| compound | symmetry | system | functional | remark | result |
|---|---|---|---|---|---|
| wurtzite-stannite Cu2HgGeS4 | Pmn21 | Mg on Cu's site | hybrid DFT (HSE06) | further charges may be stable | (0/+) CTL above the VBM 1.18 eV; donor ionization energy (0/+) 0.01 eV |
| Ca2NF | Fd-3m | S on F's site | r²SCAN with HSE06 band edges | further charges may be stable | acceptor ionization energy (−/0) 0.78 eV; (−/0) CTL below the CBM 2.21 eV |
| YGaS3 | Ama2 | S on Ga's site | r²SCAN+rVV10 with HSE06 band edges | further charges may be stable | (+/3+) CTL above the VBM 0.63 eV; (+/3+) CTL below the CBM 2.21 eV; (0/+) CTL above the VBM 0.74 eV; donor ionization energy (0/+) 2.10 eV; acceptor ionization energy (−/0) 1.08 eV; (−/0) CTL below the CBM 1.76 eV |
| 4H-carborundum | P6₃mc | nickel-for-carbon substitution, 2a position with (x, y, z) = (0, 0, 0.19) | hybrid DFT (HSE06) | - | (+/2+) CTL above the VBM 1.65 eV; (+/2+) CTL below the CBM 1.50 eV; (0/+) CTL above the VBM 1.92 eV; donor ionization energy (0/+) 1.22 eV; acceptor ionization energy (−/0) 2.75 eV; (−/0) CTL below the CBM 0.39 eV |
| double perovskite lanthanum zinc titanate | - | titanium vacancy | r²SCAN with HSE06 band edges | - | (4−/2−) CTL above the VBM 1.32 eV; (4−/2−) CTL below the CBM 3.37 eV |
| La3YO6 | R-3 | interstitial O | r²SCAN with HSE06 band edges | - | (2−/0) CTL above the VBM 1.99 eV; (2−/0) CTL below the CBM 3.39 eV |
| InGeTe3 | P-31m | F on Te's site | hybrid DFT (HSE06) | - | (−/+) CTL above the VBM 0.77 eV; (−/+) CTL below the CBM 0.29 eV |
| monoclinic indium gallium zinc oxide | P2/m | complex of an aluminum-for-gallium substitution and a lithium-for-zinc substitution, modeled as an ordered alloy | DFT (r2SCAN) | - | acceptor ionization energy (−/0) 0.09 eV |
| YSeF | P21/m | Se on F's site, site 2e at 0.55 0.25 0.04 | DD-RSH-CAM | - | (−/+) CTL above the VBM 1.84 eV; (−/+) CTL below the CBM 1.87 eV |
| ZrSnS3 | Pnma | In on Sn's site | hybrid DFT (HSE06) | - | (0/+) CTL above the VBM 0.69 eV; donor ionization energy (0/+) 0.83 eV; acceptor ionization energy (−/0) 0.79 eV; (−/0) CTL below the CBM 0.74 eV |
| monoclinic GeTa₂O₆ | Cc | titanium-for-tantalum substitution, 4a position with (x, y, z) = (0.16, 0.25, 0.37) | r²SCAN with HSE06 band edges | - | acceptor ionization energy (−/0) 0.94 eV; (−/0) CTL below the CBM 2.36 eV; (2−/−) CTL above the VBM 2.78 eV; (2−/−) CTL below the CBM 0.52 eV |
| defect chalcopyrite HgAl₂Se₄ | - | antisite selenium on the aluminum sublattice, Wyckoff position 2b at (0, 0, 0.5) | hybrid DFT (HSE06) | - | (0/+) CTL above the VBM 1.22 eV; donor ionization energy (0/+) 1.19 eV; acceptor ionization energy (−/0) 1.56 eV; (−/0) CTL below the CBM 0.85 eV |
| Rb2Cu2TiS4 | P42/mcm | N on S's site | r²SCAN with HSE06 band edges | - | (0/+) CTL above the VBM 0.36 eV; donor ionization energy (0/+) 2.28 eV; acceptor ionization energy (−/0) 1.23 eV; (−/0) CTL below the CBM 1.41 eV |
| monoclinic Ca₅ZnO₆ | C2/m | oxygen vacancy, 8j site at (0.24, 0.34, 0.75) | hybrid DFT (HSE06) | - | (+/2+) CTL above the VBM 2.86 eV; (+/2+) CTL below the CBM 2.28 eV; (0/+) CTL above the VBM 3.38 eV; donor ionization energy (0/+) 1.77 eV |
| orthorhombic ScInS₃ | Cmc2₁ | nitrogen-for-sulfur substitution, 4a position with (x, y, z) = (0, 0.39, 0.68) | r²SCAN+rVV10 with HSE06 band edges | further charges may be stable | acceptor ionization energy (−/0) 0.31 eV; (−/0) CTL below the CBM 2.37 eV |
| α-aluminium trifluoride | - | aluminum vacancy | r²SCAN with HSE06 band edges | - | (3−/2−) CTL above the VBM 6.52 eV; (3−/2−) CTL below the CBM 3.99 eV |
| triclinic K₂Zn(H₂P₂O₇)₂·2H₂O | P1̄ | potassium vacancy | DD-RSH-CAM | further charges may be stable | acceptor ionization energy (−/0) 3.30 eV; (−/0) CTL below the CBM 7.10 eV |
| β-Si3N4 | P63/m | P on Si's site next to a vacancy of Si | DFT (r2SCAN) | the host may rearrange around P_Si–v_Si(+1); the host may rearrange around P_Si–v_Si(0); P_Si–v_Si can rearrange into a lower defect | (0/+) CTL above the VBM -0.17 eV |
| wurtzite gallium mononitride | P6₃mc | complex of a cadmium-for-gallium substitution and a fluorine interstitial defect | hybrid DFT (HSE06) | Cd_Ga–F_i(+1) can rearrange into a lower defect; Cd_Ga–F_i can rearrange into a lower defect | (0/+) CTL above the VBM 0.24 eV; donor ionization energy (0/+) 2.96 eV |
| ZnRh2O4 | Fd-3m | F on O's site | r²SCAN with HSE06 band edges | - | (0/+) CTL above the VBM 2.03 eV; donor ionization energy (0/+) 0.87 eV; acceptor ionization energy (−/0) 2.53 eV; (−/0) CTL below the CBM 0.37 eV |
| cubic Ca₃In₂Si₃O₁₂ | Ia3̄d | antisite calcium on the indium sublattice | r²SCAN with HSE06 band edges | - | acceptor ionization energy (−/0) 1.47 eV; (−/0) CTL below the CBM 4.19 eV |
| tetragonal ordered Mg₀.₂₅Hg₀.₂₅Zn₀.₅Se | I4̄2m | zinc vacancy | r²SCAN+rVV10 with HSE06 band edges | further charges may be stable | (0/2+) CTL above the VBM 0.30 eV; (0/2+) CTL below the CBM 1.68 eV; (2−/−) CTL above the VBM 0.89 eV; (2−/−) CTL below the CBM 1.09 eV |
| alpha-aluminum(III) oxide | - | gallium-for-aluminum substitution | PBE0 | some electrons of Ga_Al(-2) may be the host's own | (2−/0) CTL above the VBM 7.88 eV |
| orthorhombic Y₃AlO₆ | Cmc2₁ | nitrogen-for-oxygen substitution, 4a position with (x, y, z) = (0, 0.45, 0.71) | r²SCAN with HSE06 band edges | - | (2+/3+) CTL above the VBM 0.93 eV; (2+/3+) CTL below the CBM 5.15 eV; (+/2+) CTL above the VBM 1.12 eV; (+/2+) CTL below the CBM 4.95 eV; (0/+) CTL above the VBM 1.62 eV; donor ionization energy (0/+) 4.46 eV |